Computed values

Task: estimate the DFT (r2SCAN) result for tetragonal RuZn₂ (space group I4₁/amd).
Answer: wavelength (dip in reflectance) 610 nm and reflectance (dip in reflectance) 45 %

Q: What does DFT (r2SCAN) give for cubic BaCoGa₃ (space group Pm3̄m)?
A: The colour CIELAB (L*) is 76, the colour CIELAB (a*) is 3, the colour CIELAB (b*) is -5 and the colour CIELAB (C*) is 6.